First-principles data

formula; space group; functional; remark; mixing energy relative to WO3 and WS3 in the P6/mmm structure [meV/atom]
W3S7O2; Cmmm; PBEsol; doubtful: the cell and its end members may not have kept one structure; 224.0